Simulation summary

bare Ta(110), ordered monolayer of the thiol C12H10S (R-SH → RS* + ½ H2, R = biphenyl-4-yl), 3.72 molecules per nm², 2 per cell / rev-vdW-DF2 (remark: not checked against measurements) / work function Φ of the uncoated substrate: 4.98 eV
V_As–2H complex near the Al2O3/As-terminated GaAs(001) interface, 0.7 Å deep in GaAs, interface 1, top As-terminated GaAs(001)/Al2O3 interface / HISS (remark: one site in one model; a metastable level in HSE06; the same calculation in HSE06 missed its lab check) / (+1/0) charge transition level above the VBM of GaAs: 1.12 eV / (0/-1) charge transition level above the VBM of GaAs: 0.14 eV
O vacancy whose neighbors include 2 N in place of 2 O, near the interface of a-SiO2 on a-InGaZnO4, a-InGaZnO4 side of interface 1, d = 3.3 Å / HSE06 (remark: one site in one model; includes a wider rearrangement of the stack; a lower structure may be missing; an unsure charge correction; not checked against measurements) / passivation reaction energy (negative if exothermic) exchanging atoms with N2 molecules and O2 molecules, Fermi level at mid-gap of amorphous InGaZnO4: 4.09 eV
activated complex in the gas-phase protolytic reaction between Pt(OH)F5 and H2O that yields Pt(OH)2F4 and HF, triplet pathway, step 1 of 2 / ωB97X-D3(BJ) / r(Pt–F) of the scissile bond: 2.13 Å / bond order (Mayer) of the Pt–F bond broken on going from reactants to products: 0.31 / r(H–O) of the scissile bond: 3.60 Å / bond order (Mayer) of the H–O bond broken on going from reactants to products: 0.00 / Pt–O distance (bond formed in the reaction): 3.93 Å / Pt–O Mayer BO (bond made in the reaction): 0.00
surface-fluorinated monoclinic ZrO2(-111) (F coverage: 18.0 atoms/nm²), ligand transfer F* + CCl4 → Cl* + CFCl3, which hands Cl to a top Zr atom (originally bonded to 5 F and 3 O), surface area of 1.33 nm² per cell / RPBE//r²SCAN+rVV10 (remark: r2SCAN+rVV10 missed its lab check on barriers; the saddle may be that of another motion; the starting site has a lower form; the surface is metastable, as it has a lower form) / reaction barrier with respect to the adsorbed reactant: 1.29 eV / apparent activation barrier relative to the separated reactants: 1.62 eV / backward barrier from an intermediate: 0.29 eV
HfZrO4 (Pc), La on Hf's site next to Sc on Hf's site, polar orthorhombic phase, Hf and Zr in alternate (001) planes, charge -1, spin 1/2, about C1 symmetry, nucleus: Sc with 7 O at 2.06 to 2.31 Å, part of the defect, 2.1 Å from the atom with the most spin / HSE06 (remark: transition-metal guests' couplings missed their lab check; this charge is never the stable one) / scandium-45 isotropic hyperfine constant: -18.5 MHz / axial anisotropic part b of the scandium-45 hyperfine tensor (A∥ = a + 2b): 1.07 MHz
nitrogen in-diffusion at Ru(10-10), most weakly bound N adatom at a coverage of 10.1 atoms/nm² (7 per cell), the rest remaining adsorbed, from its most stable surface site to its most stable subsurface site within 2.15 Å of the surface / r²SCAN+rVV10 + harmonic transition-state theory on rescaled rev-vdW-DF2 geometries and vibrations (remark: not checked against measurements; metastable, as a structure with two adatoms bonded lies lower; the saddle leads to a state with another adatom moved) / base-10 logarithm of the rate constant in s⁻¹ at 200 °C: 3.0 / base-10 logarithm of the rate constant in s⁻¹ at 300 °C: 4.7 / base-10 logarithm of the rate constant in s⁻¹ at 400 °C: 6.0
atomic Si adsorbed on Si-terminated tetragonal WSi2(112) precovered with 14.5 Si per nm², in-plane cell area 1.24 nm² / optB88-vdW//rev-vdW-DF2 (remark: the same calculation in rev-vdW-DF2 missed its lab check on clean surfaces; the search may have missed a lower arrangement of the layer) / ΔEf [SiH4(g)/H2(g) reference]: -0.09 eV / change in adsorption energy relative to the clean surface (positive = weaker binding): -0.10 eV
interstitial nitrogen (N) at the metastable coincident interface between Ta-terminated WC-type TaN(0001) and Al-terminated θ-CuAl2(001), 1.08 nm² of interface per solute atom, surface cell ratio 3:15, relative rotation 15°, residual TaN strain 0.1% / -3.7% / r2SCAN (remark: this method missed its lab check; an idealized interface, with no sites tried inside the TaN; the clean interface may be only metastable; it's nearly two separate defects in one place; may depend strongly on the coverage; the host has moments that may be an artifact; the conductor would break within itself first; the fracture surfaces are metastable) / Rice-Wang strengthening energy per solute atom (positive = strengthening, negative = embrittling), solute remaining on the CuAl2 surface: 0.42 eV / W_sep(segregated) − W_sep(clean) per unit area, solute on the CuAl2 fracture surface: 0.06 J/m^2
MeOH adsorbed on GaN(10-10), with one NH2 on each top Ga and one H on each top N, coverage 1.01 per nm², intact / r²SCAN+rVV10 / surface preparation energy (distortion to the adsorption geometry): 0.22 eV / molecular deformation energy on adsorption: 0.09 eV / interaction energy between the deformed adsorbate and the deformed surface: -0.99 eV / Ec^nl contribution to E_ads: -0.17 eV / change in zero-point vibrational energy on adsorption: 0.03 eV / highest adsorbate harmonic frequency: 3069 cm^-1
Ag atom inserted into amorphous SiOCN containing 11% H, q = -1, average of the lowest-energy sites of the cells / r2SCAN (remark: the glass is a bond-switching model) / Bader charge of Ag: 0.13 e / total magnetisation: 0.0 Bohr magnetons
alpha-quartz SiO2 (P3221), As on Si's site next to C on Si's site, in its lowest form at each charge / r2SCAN (remark: not checked against measurements) / charge-state +1 relaxation volume, Fermi level pinned to the valence band edge: -18.6 Å3 / trace of the relaxation volume tensor for q = +1, EF at the CBM: -3.7 Å3 / change in formation energy per unit tensile biaxial strain in the (001) plane for charge state +1 with the Fermi level at the valence band maximum: 93 meV/% / minimum ∂E_form/∂ε over orientations, uniaxial tension along [100] with lateral relaxation, charge state +1, Fermi level at Ev: 23 meV/% / upper limit over orientations of the formation energy vs. tensile strain slope, uniaxial stress along [100], charge +1, Fermi energy at the valence band edge: 71 meV/%
CO/RhAl(110) adsorption system (Al/Rh-terminated, 5.9 Al(CH3)/nm² preadsorbed), in-plane cell area 1.01 nm² / rev-vdW-DF2 (remark: the layer rearranges into a higher form than its reference, and a lower one may exist) / net adsorbate charge (Bader partitioning of the electron density): -0.26 e / Δφ on adsorption: 0.03 eV / largest harmonic frequency of the adsorbed species: 1933 cm^-1
amorphous phase of In-Ga-Zn-O with 2:1:3 cation stoichiometry, O atom (bonded to 1 Ga and 3 Zn at 1.81 to 2.13 Å), sample 5, generated by quenching, no defect introduced / r²SCAN with semicore states (remark: such values missed their lab check; a learned potential made the glass) / ¹⁷O quadrupole coupling C_Q (eQV_zz/h): 4.15 MHz
a-GaZnO (Ga:Zn = 1:2), Ga atom (bonded to 4 O at 1.81 to 1.86 Å), sample 4, generated by quenching, no defect introduced / r²SCAN with semicore states (remark: such values missed their lab check; a learned potential made the glass) / gallium-71 quadrupolar coupling C_Q: 13.5 MHz
Al (Fm-3m), freestanding NW (wire axis ∥ [111], D = 2.41 nm), periodic cell containing 199 atoms / PBEsol on rescaled r²SCAN geometries (remark: not checked against measurements) / formation energy per atom relative to the parent bulk crystal at 0 K: 0.195 eV/atom / (E − E_bulk)/A at 0 K (A the nominal surface area): 1.17 J/m^2